rock salt YN(110) surface [Fm-3m, No. 225], thickness t = 6.9 Å
functional: HSE06@PBE
E_vac − E_CBM: 1.6 eV

HfWN₂(11-20) surface [P-6m2, No. 187], thickness t = 7.3 Å
functional: GGA-PBEsol
vacuum work function: 2.9 eV

β-Ga₂Se₃(010) surface, thickness t = 17.5 Å
functional: GGA-PBEsol
E_vac − E_CBM: 4.1 eV

GeSi₅(11-20) surface [P3m1, No. 156], hydrogen-terminated film, 3.9 Å thick
functional: HSE06@PBE
VBM depth below vacuum: 5.5 eV

α-PbO2-type SiO₂
functional: PBEsol+D3(BJ)
remark: doubtful: it includes the strain energy of another functional's geometry
heat of formation: -2.8 eV atom⁻¹
observed: SiO2 (low quartz (α-quartz), P3121): formation enthalpy -910.9 kJ/mol (298 K)

PtPdSi₂ [Cc, No. 9]
functional: WC
near-Fermi-level density of states (DOS, window half-width ≈ 0.4 eV): 0.262 states/eV per atom

Os2P2NCl [Pc], (010) surface, 16.8 Å film
functional: DFT-LDA
vacuum work function: 5.4 eV

In4Te2SeS [Cm], sheet, 2 layers
functional: PBE+D3(BJ)
average nearest-neighbour interatomic distance: 2.703 Å
thickness t measured between outermost atomic centres: 13.96 Å
mean interlayer distance: 8.438 Å